Simulation summary

Calculations on trigonal AgScS₂ in P3m1, trigonal with WC yield an electron band mass of 0.82 m0. With HSE, we obtain for monoclinic BaZrTi₂O₇ in C2, monoclinic a mean distance d_avg of the 6 nearest atoms from the Ba site of 2.704 Å. Calculations on C6H14N4O4Te2 in P-1 with HSE06+D3(BJ) yield a computed band-gap energy of 2.6 eV. Calculations on Sr4Ni3P in Pmm2 with r²SCAN yield a mean atomic volume of 26 Å³/atom. Calculations on rhombohedral Hf₂Ge₂TiO₁₀ in R3m, rhombohedral (in the Hf₂Zr₂TiO₁₀ lattice) with r²SCAN yield a hole conductivity effective mass (directional harmonic mean) of 1.018 m0. With GGA-PBEsol, we obtain for trigonal RbNiO₆I in P312, trigonal (remark: without LO-TO splitting) a highest optical phonon frequency at Γ of 681 cm⁻¹. Calculations on rhombohedral YSiO in R3̄m, rhombohedral with GGA-PBEsol yield a v_t (polycrystal) of 3.982 km/s and a θ_D from the mean sound velocity of 513.5 K. With DFT-LDA, we obtain for Ba3CaIr2O8 in P-3m1 a net spin moment of 0.0 μB per atom.